DFT results

gallium nitride [P63mc, hexagonal], ordered substitutional alloy with Si occupying 1/8 of the N sites, wurtzite, charge-neutral Ga8N7Si supercell, space group P3m1, uniaxial tension along [0001], other stress components relaxed by RPBE => σ_true (tension, ε = 9.3%) 16.2 GPa, σ_true (tension, ε = 9.6%) 16.2 GPa, σ_true (tension, ε = 10%) 14.9 GPa
gaseous [AlMe2Cl]2, name: chlorodimethylaluminium dimer by binary-encounter-Bethe (BEB) theory on Hartree-Fock orbitals with an ωB97M-V threshold (remark: not checked against measurements) => k_ion (Maxwellian electrons, kBT = 2 eV) 3.7e-16 m³/s, k_ion (Maxwellian electrons, kBT = 3 eV) 3.6e-15 m³/s, k_ion (Maxwellian electrons, kBT = 5 eV) 2.7e-14 m³/s, k_ion (Maxwellian electrons, kBT = 10 eV) 1.5e-13 m³/s
pseudomorphic Hf on V(100) by rev-vdW-DF2 (remark: the same calculation in r2SCAN+rVV10 missed its lab check on wetting) => ΔE per atom for adding monolayer 1 from unstrained bulk metal (< 0 for wetting) -0.31 eV, film growth energy per atom for monolayer 2, referenced to the relaxed bulk metal 0.29 eV, film growth energy per atom for monolayer 3, referenced to the relaxed bulk metal -0.03 eV, energy per unit area to cover the bare substrate with one monolayer taken from the bulk metal -0.55 J m-2, per-atom atomization energy of the first adsorbed monolayer, to free atoms and the bare substrate 6.79 eV, burial energy per atom of the first monolayer, below the substrate's top layer 1.06 eV
4H-silicon carbide, Ni_{C} center, 4H, C(k) site, neutral charge state, defect concentration 1×10²⁰ cm⁻³ by r2SCAN + T-matrix and Boltzmann transport (remark: this method missed its lab check) => mode-averaged phonon scattering rate at 2 THz due solely to defect-induced mass disorder 0.22 ns⁻¹, mode-averaged phonon scattering rate at 3 THz due solely to defect-induced mass disorder 1.3 ns⁻¹, mode-averaged phonon scattering rate at 4 THz due solely to defect-induced mass disorder 5.6 ns⁻¹, mode-averaged phonon scattering rate at 6 THz due solely to defect-induced mass disorder 76 ns⁻¹, mode-averaged phonon scattering rate at 8 THz due solely to defect-induced mass disorder 130 ns⁻¹, mode-averaged phonon scattering rate at 12 THz due solely to defect-induced mass disorder 53 ns⁻¹
clean Si(001)-2×1, reaction SiH2Cl2(g) → SiHCl2* + H* (dissociative adsorption; SiHCl2 goes to the As atom and H to the Si atom) at the two atoms of one dimer (bare Si and bare As), 2.36 nm² cell by HSE06-D3(BJ)//r2SCAN+rVV10 (remark: r2SCAN+rVV10 missed its lab check on barriers; its electronic state is in doubt) => forward reaction barrier from the adsorbed state 0.81 eV, TS energy vs. separated reactants 0.17 eV, energy barrier of the reverse step 1.59 eV, overall activation energy, largest rise from any state to a later one 0.81 eV
N on O's site in amorphous In-Ga-Zn oxide (In:Ga:Zn = 1:1:4), at an O site originally bonded to Ga at 1.82 Å, Zn at 1.89 Å, Zn at 1.92 Å by HSE (remark: a learned potential made the glass; not checked against measurements, and a related check on crystals missed; a single hole may be bound too weakly; one site in one model) => (+1/0) CTL below the CBM 1.73 eV, (0/-1) CTL below the CBM -0.12 eV, (+1/0) CTL above the VBM 0.69 eV, (0/-1) CTL above the VBM 2.54 eV
Si dangling bond (backed by two Si and one O) with added F near the interface of HfO2/SiO2 on Si(001) (model 2), 0.6 Å deep in Si, interface 4, bottom Si(001)/SiO2 interface by r²SCAN (remark: one site in one model; the site was built around H, so may be tight; a lower structure may be missing; not checked against measurements) => energy released on trapping interstitial fluorine from 6.6 Å inside the silicon (positive if bound, Fermi energy at the silicon valence band top) 3.08 eV, binding energy Eb vs. F_i located 6.6 Å into the Si (EF at mid-gap of Si, positive = bound) 3.46 eV, energy cost of moving the bound F to an interstitial site 6.6 Å into the Si when the Fermi level lies at the Si conduction band minimum (CBM) 3.57 eV
gaseous Ga(OAc)3⁺, doublet, rearranged, cation of: tris(acetato)gallium by ωB97X-D3(BJ) => distance between the closest pair of gallium and oxygen atoms 1.924 Å
hexagonal pentatitanium trisilicide [P63/mcm, hexagonal], Si_{Ti} center, crystallographic position 6g, occupied by Ti in the ideal crystal by r2SCAN + defect scattering theory (remark: not checked against measurements; only the initial slope, as a whole at.% may add far less) => direction-averaged residual resistivity per atomic percent in the dilute limit 67.0 μΩ cm per at.%, a-axis residual resistivity per atomic percent in the dilute limit 85.9 μΩ cm per at.%, specific residual resistivity along the c axis (dilute limit) 29.1 μΩ cm per at.%
a 2-atom Cu cluster on bare Si(100), with buckled dimers (p(2×2)), lowest form found, unreacted with the surface by r2SCAN+rVV10 (remark: this method missed its lab check; may include a change of the surface itself) => cluster binding energy per atom vs. separated adatoms on the surface (positive = bound) 0.10 eV, energy to remove one atom from the cluster as an isolated adatom 0.19 eV, formation energy per atom with respect to bulk metal 0.60 eV, Eb = (E_slab + n E_atom − E_cluster/slab)/n 3.53 eV
an isolated pair of neutral Ne and Mg atoms, lowest electronic state found, classical scattering by the repulsive part of the potential, Ne striking Mg at rest, by laboratory energy by scalar-relativistic r2SCAN (remark: not checked against measurements) => nuclear stopping cross section at 183 eV 206 eV Å², nuclear stopping cross section at 549 eV 314 eV Å², nuclear stopping cross section at 1830 eV 422 eV Å², nuclear stopping cross section at 5491 eV 503 eV Å²
α-cristobalite SiO2(101) with 4.9 single Si-OH groups per nm², reaction O-Si(SiCl3)Cl2* + H → O-Si(SiCl3)Cl* + HCl (ligand's removal by a hydrogen atom; following O-H* + Si2Cl6 → O-Si(SiCl3)Cl2* + HCl; the grafted Si is bonded to one O of the surface; SiCl3 = trichlorosilyl), slab model with a 1.63 nm² lateral cell by RPBE//r2SCAN+rVV10 (remark: not checked against measurements) => ΔE_ads before reaction (negative if bound) 0.05 eV, reaction energy ΔE, separated reactants → separated products -0.07 eV, pre-desorption reaction energy, from separated reactants to adsorbed products -0.16 eV, energy cost of desorbing the gaseous product from the surface 0.09 eV
a-InGaZnO4 cooled at a rate of 270 × 10¹² K/s, 11 non-hydroxyl O atoms (those within 4 Å of the defect) at interstitial H (charge -1; as a hydroxyl; nearest metals Zn at 2.4 Å, Zn at 2.4 Å, In at 2.5 Å, Ga at 2.6 Å and In at 2.6 Å) by r²SCAN (remark: not checked against measurements; a learned potential made the glass; metals trap two of the electrons, and in HSE06 such forms are almost never as stable as charge +1; without the cell's charged background, about 0.2 eV higher per unit of positive charge) => initial-state ⟨EB(defect) − EB(no defect)⟩ for the O 1s level of the same atoms -0.04 eV
gaseous InMe(iPr)⁻, singlet, anion of: isopropyl(methyl)indium by ωB97X-D3(BJ) => Hirshfeld charge q(In) -0.14 e, methyl ligand Hirshfeld charge q(Me) -0.41 e, q_Hirshfeld(iPr) -0.45 e
Re(0001) with 3.8 F per nm² on its terrace, etch step *ReF5 + *F → ReF6(g) (the Re is an adatom, and takes F from the terrace), 1.05 nm² cell by r2SCAN+rVV10 => interatomic Re-F distance in the activated complex (bond made by the reaction) 2.36 Å, Re–F distance at the saddle point, shorter of two bonds broken by the reaction 2.10 Å, Re-F interatomic distance at the saddle point, longer of two bonds the reaction breaks 3.46 Å, lower-bound estimate of the imaginary harmonic frequency at the transition state 130 cm^-1
β-Si3N4(0001) with 6.0 NH2/nm² and 6.0 NH/nm², band of the Si-C stretch of CH2 bonded to C and Si (mixed with the skeletal bend at Si bonded to C, two Cl and N; 2 modes per cell) at the reacting site after the step N-H* + Si(nPr)Cl3 → N-Si(nPr)Cl2* + HCl, computational cell 1.5 nm² in area by GGA-PBEsol (remark: such values missed their lab check in r2SCAN+rVV10; the product may have lower forms) => intensity-weighted centroid of the harmonic frequencies 728 cm^-1
hydroxylated α-Al2O3(1-102), with 4.1 terminal OH and 4.1 bridging OH per nm², reaction O-H* + SiMe3(NMe2) → O-SiMe3* + HNMe2 (first ligand exchange), 1.22 nm² cell by r2SCAN+rVV10 (remark: other bonds change too) => Si-O internuclear distance across the new bond in the optimized product structure 1.63 Å
gas-phase dissociation RhCp(CO)(py) → Rh(CO)(py) + Cp, py: pyridine by ωB97M-V//ωB97X-D3(BJ) (remark: not checked against measurements) => dissociation energy at 0 K 2.97 eV
sinoite (disilicon dinitride oxide), P_{Si} center, charge-state-specific ground-state geometry by r²SCAN (remark: not checked against measurements) => defect relaxation volume in charge state +1 at EF = E_VBM -8.3 Å3, relaxation volume in charge state +1 with the Fermi level at the conduction band minimum 2.3 Å3, dE_f/dε_∥ ((001) biaxial strain, tension positive, charge state +1, EF = E_VBM) 123 meV/%, slope of defect formation energy vs. tensile strain, uniaxial stress along [100], charge +1, Fermi level at the valence band edge 59 meV/%
tetragonal Ir5Mg2GeB2 [P4/mbm, tetragonal], crystal structure from r2SCAN by LAK => average Fermi velocity 8.48 ×10⁵ m/s
a-InGaZnO (In:Ga:Zn = 5:1:6), O atom (bonded to 1 In and 2 Zn; 3.03 Å from the defect) at an O vacancy (charge +2; the missing O was bonded to 3 In and 1 Zn; nearest metals In at 2.4 Å, In at 2.5 Å, Zn at 2.7 Å, In at 2.9 Å and Zn at 3.1 Å) by r²SCAN (remark: such values missed their lab check; a learned potential made the glass; the sign means little, as η is near 1) => C_Q(¹⁷O) -3.65 MHz, ηQ 0.98
aqueous scission of the indium–oxygen bond in In(OH)F(H2O)-OIn(OH)2(H2O) (a molecular model for In2O3) by HF in the presence of H3O⁺, via initial addition of the incoming ligand to the metal, 1 M etchant as a preformed complex, 3 added explicit waters by ωB97M-V/SMD//B3LYP-D4 (remark: this method missed its lab check; includes the metal's uptake of water; the metal may hold too few waters; forms with a further bridge, which can be much lower, were left out) => G_rel of the reactant complex (RC) at 25 °C, with the infinitely separated reactants set to zero -106.1 kJ mol⁻¹, Gibbs energy of activation Δ‡G for TS1 measured from the isolated reactants (formation of the In-F bond, 25 °C) -93.7 kJ mol⁻¹, Gibbs energy with respect to the infinitely separated reactants of the intermediate with the bond intact and a new group other than water coordinated to the metal at 25 °C -138.4 kJ mol⁻¹, Gibbs free energy of TS2 (In–O bond cleavage) relative to the separated reactants at 25 °C -90.0 kJ mol⁻¹, Gibbs free energy of the product complex relative to the separated reactants at 25 °C -97.6 kJ mol⁻¹
wurtzite AlN co-doped with Zn (4.17% of cation sites) and Zr (4.17% of cation sites), zero pressure, one Al44Zn2Zr2N48 SQS by r2SCAN+rVV10 (remark: this method missed its lab check) => k_t² 8.0 %
H-substituted beta-Ga2O3 (C2/m, O-site fraction 1.67%, dopant concentration 9.5×10²⁰ cm⁻³), uncharged dopants in a regular array, each next to 3 gallium atoms (1 in tetrahedral positions), r2SCAN lattice as before doping, mirror-only site symmetry, SOC ignored by TASK on r2SCAN geometries (remark: not checked against measurements; another form is close in energy, and other methods may prefer it) => Fermi level position above the CBM (pristine host, same electron density, compensating jellium) 0.976 eV
tetragonal Ru2SrGe2 [I4/mmm, tetragonal], crystal structure from r2SCAN by r2SCAN + spin-orbit coupling => average Fermi velocity 4.24 ×10⁵ m/s
(110) surface of CuCl, ligand transfer Cl* + CF3COOH → CF3COO* + HCl, which hands CF3COO to a top Cu atom (originally bonded to 3 Cl), periodic surface cell, 1.60 nm² in area by ωB97M-V//r2SCAN+rVV10 (remark: r2SCAN+rVV10 missed its lab check on barriers; no saddle was found; the ligand ends on another atom; the whole slab distorted, so it may not be the real surface) => intrinsic barrier from the adsorbed state 1.50 eV
Cu self-diffusion along the Σ13 (510)[001] symmetric tilt grain boundary in fcc Cu by RPBE (remark: the same calculation in r2SCAN missed its lab check) => V_Cu formation energy 0.24 eV, formation energy E_f of the Cu self-interstitial defect 0.19 eV
gas-phase dissociative electron attachment e⁻ + SiMe3(NC4H8) → SiMe3 + NC4H8⁻, ligand: pyrrolidino by ωB97M-V//ωB97X-D3(BJ) (remark: not checked against measurements) => 0 K thermochemical limit for the reaction 3.62 eV
gas-phase reaction Al(CH3)3 + HOSiH2OSiH2OH → Al(OSiH2OSiH2OH)(CH3)2 + CH4, path: proton relay through the neighboring OH; second reactant: a molecular model of a pair of neighbouring silanols; surface modeled: silica by PBE0-D3(BJ)//ωB97X-D3(BJ) (remark: not checked against measurements; the direct proton transfer may be lower) => H(TS) − H(separated reactants) at 298 K on the singlet (S = 0) surface -41.4 kJ mol⁻¹
a-InGaZnO (In:Ga:Zn = 1:3:2), Zn atom (bonded to 3 O; 1.51 Å from the defect) at an O vacancy (charge 0; the missing O was bonded to 1 In, 1 Ga and 1 Zn; nearest metals Zn at 1.5 Å, Ga at 1.6 Å, In at 2.5 Å, Ga at 3.1 Å and Ga at 3.1 Å) by r²SCAN (remark: not checked against measurements; a learned potential made the glass; with the core hole its sign may differ) => initial-state Zn 1s binding energy relative to the average for zinc in the defect-free film 0.93 eV, ΔEB(Zn 1s, initial state) with respect to the same site in the defect-free cell 0.27 eV
the transition state for diffusion of H into the Mo(110) surface, the most weakly bound atom of an adsorbed layer of 14.3 H atoms/nm² (8 per cell), with the others left on the surface, between its most stable site on the surface and that up to 2.15 Å deep by rev-vdW-DF2 (remark: rough, as the saddle is mainly a motion of other atoms; the saddle leads to a state with another adatom moved) => H vibrational frequency (lower of two transverse modes, frozen lattice) 1022 cm^-1, ν⊥(H) (higher of two modes perpendicular to the path, fixed host) 1834 cm^-1
CHC* → C2* + H* on Pt(111) by optB88-vdW//rev-vdW-DF2 (remark: not checked against measurements) => ΔE_rxn (species adsorbed separately) 0.92 eV